First-principles data

We ran r2SCAN on Hf3NiRhPdAl3 in P-6, no. 174 and found that its bulk modulus is 160 GPa.